Calculated properties

According to HSE06 hybrid DFT, C incorporated on the O sublattice paired with F incorporated on the O sublattice in bixbyite In2O3 (charge 0, spin 1/2, about C1 symmetry, nucleus: F with 2 In at 2.16 to 2.19 Å, part of the defect, 3.0 Å from the atom with the most spin) (remark: this charge is never the stable one; in a test radical the isotropic part was over 25% off the all-electron value) has a ¹⁹F isotropic hfc constant of 5.44 MHz and an anisotropic ¹⁹F hyperfine constant b (A∥ = a + 2b) of 9.73 MHz.
At the DLPNO-CCSD(T)/CBS//B3LYP-D4 plus ωB97M-V/SMD solvation level, the aqueous oxidation of the Si-Si bond of Si(SiH3)(OH)2-SiH3 (a cluster model of silicon) by HO2⁻ (2 further explicit waters, etchant at 1 mol/L, multistep oxidation) (remark: this method missed its lab check) shows a relative Gibbs energy of the pre-reactive complex (25 °C, separated reactants as zero) of -3.7 kJ mol⁻¹, a Gibbs energy of activation Δ‡G for TS1 measured from the isolated reactants (formation of the Si-O bond, 25 °C) of 18.1 kJ mol⁻¹, a ΔG(separated reactants → intermediate adduct) at 25 °C of 1.6 kJ mol⁻¹, a Gibbs free energy of TS2 (Si–O formation, Si–Si and O–O cleavage, H transfer) relative to the separated reactants at 25 °C of 8.0 kJ mol⁻¹ and a product-complex free energy at 25 °C, referenced to the free reactants of -562.6 kJ mol⁻¹.
At the rev-vdW-DF2//r²SCAN+rVV10 level, the reaction O-Fe(C5H5)* + HCOOH → O-Fe(O2CH)* + CpH (co-reactant's ligand exchange; following O-H* + FeCp2 → O-Fe(C5H5)* + CpH; the grafted Fe is bonded to one O and one OH of the surface) on alpha-cristobalite SiO2 (101) surface, single silanol coverage 4.9 /nm² (surface cell area 1.63 nm²) (remark: not checked against measurements) shows an adsorption energy before reaction, E(adsorbed) − E(separated) of -0.72 eV, a reaction energy after desorption of the gaseous product, relative to the separated reactants of -0.14 eV, a reaction energy ΔE, separated reactants → adsorbed products (before desorption) of -0.87 eV and an energy of desorption of the gaseous product of 0.73 eV.
At the r²SCAN on r²SCAN+rVV10 geometries level, a surface O atom (bonded to Mo of the adsorbate; accepting an H bond from O; 1.6 Å above the adsorbate-free surface's top heavy atom) beside reacted MoF6 (turned into F6MoO (with O from the slab, on Ga)) on GaN(0001), with OH on three in four of the top Ga atoms and H2O on the rest (coverage 0.95 per nm²) (remark: the slab has an unscreened polarization field; the surface is metastable, as it has a lower form; other products may be lower; less sure, as electrons probably drifted into a level that the hole pulls down) shows a q_Bader(O) with the core hole (hole charge included) of -0.49 e.
According to HSE06 on r²SCAN+rVV10 geometries, layered hexagonal (held flat) GaN with Be on 16.7% of the cation sites and Hf on 16.7% of the cation sites (stress-free, one quasi-random Ga32Be8Hf8N48 cell) (remark: not checked against measurements) has an energy above the wurtzite phase of 291.7 meV per formula unit.
According to harmonic transition-state theory on RPBE//rev-vdW-DF2, SiCl4* ⟶ SiCl3* + Cl* on a 8.7 nm⁻² Cl-precovered, Si-terminated NiSi2(111) surface (1.15 nm² surface supercell) (remark: the barrier may be too high, as the path starts above the reactants' lowest state; the surface itself rearranges; the layer rearranges into a higher form than its reference, and a lower one may exist; the barrier may be too low, as DFT didn't follow the whole path; may be too fast, as any rise to the separated fragments isn't counted) has a log10 of the reactive sticking coefficient at 300 °C, neglecting site blocking by the layer of -39.0.
At the PBEsol ΔSCF on r²SCAN+rVV10 geometries level, a C atom (bonded to 2 H and 2 C) of intact adsorbed (3-dimethylaminopropyl)dimethylindium on amorphous InGaZnO4 with 6.9 OH groups/nm² (coverage 0.86 × 10¹⁴ cm⁻²) (remark: its lab check passed, but had no case like this; one small patch, and a learned potential made the glass; the surface is metastable, as it has a lower form; partly dissociated, with a bond stretched by over 18%; a bond of the surface opens) shows a binding energy E_b of the carbon 1s level with respect to the vacuum level of the surface without adsorbates (calibrated to one measured line) of 289.54 eV.
At the G0W0@ωB97X-D3(BJ)//ωB97X-D3(BJ) level, gaseous TaH2Cl2 (name: dichlorodihydridotantalum) (remark: not checked against measurements) shows an E_B of occupied level 7 (numbered from the HOMO, degenerate levels grouped) of 13.6 eV, an E_B of occupied level 8 (numbered from the HOMO, degenerate levels grouped) of 14.6 eV and an E_B of occupied level 9 (numbered from the HOMO, degenerate levels grouped) of 25.3 eV.